DFT results

HSE06@PBE predicts that tetragonal Ca₂AlNbO₆ (space group P4/mmm) has a calculated lowest direct band-gap energy E_dir of 3.683 eV.

GGA-PBE gives tetragonal KAl₂TaO₆ (space group P4mm) a calculated lowest direct band-gap energy E_dir of 0.696 eV.

PBEsol+D3 gives GaAl7N8 (space group Cm) a calculated lowest direct band-gap energy E_dir of 3.795 eV.

GW (G0W0@PBE) predicts that Tl3AsSe3 (space group R3m) has a calculated lowest direct band-gap energy E_dir of 1.237 eV. In experiments on it, the band gap is 1.3 eV.

GGA-PBEsol gives calcite-type indium orthoborate (space group R3̄c) (-0.5% biaxial strain in the (0001) plane) a calculated lowest direct band-gap energy E_dir of 3.324 eV.

GW (G0W0@LDA) predicts that rutile magnesium fluoride (-3.6% biaxial strain in the (001) plane) has a calculated lowest direct band-gap energy E_dir of 12.02 eV. In the lab, unstrained MgF2 (P42/mnm) shows a band gap of 12.2 eV.

HSE06 hybrid DFT gives K2VNbO6 (space group Fm-3m) a calculated lowest direct band-gap energy E_dir of 1.689 eV.

r2SCAN+rVV10 predicts that Ti2GeO2 (space group I-4m2) (remark: doubtful: the gap is so narrow that the bands may be crossed or inverted) has a calculated lowest direct band-gap energy E_dir of 0.351 eV.

GW (G0W0@PBE) predicts that cubic Mg₄TiN₄ (space group P4̄3m) (on the lattice of Mg4ZrN4) has a calculated lowest direct band-gap energy E_dir of 3.344 eV.

GGA-PBE predicts that rhombohedral ordered Sc₀.₆Al₀.₄N (space group R3̄m) (+1% biaxial strain in the (11-20) plane) has a calculated lowest direct band-gap energy E_dir of 1.197 eV.

HSEsol predicts that hexagonal ordered W₀.₇₅Mo₀.₂₅Se₂ (space group P6̄m2) has a calculated lowest direct band-gap energy E_dir of 1.664 eV.

mBJ predicts that monoclinic ordered MgGa₀.₅Al₁.₅O₄ (space group Cm) (+1.5% uniaxial strain along [010]) has a calculated lowest direct band-gap energy E_dir of 5.491 eV.

PBE0@PBE gives orthorhombic NaLaHf₂Se₆ (space group Amm2) a calculated lowest direct band-gap energy E_dir of 2.383 eV.

DFT-LDA predicts that trigonal YScInN₃ (space group P3m1) has a calculated lowest direct band-gap energy E_dir of 1.933 eV.

HSE06@PBE gives orthorhombic ordered Si₀.₅Ge₀.₅O₂ (space group Cmmm) (+3% uniaxial strain along [001]) a calculated lowest direct band-gap energy E_dir of 4.290 eV.

GGA-PBE predicts that YAlO3 (space group R-3c) has a calculated lowest direct band-gap energy E_dir of 5.108 eV.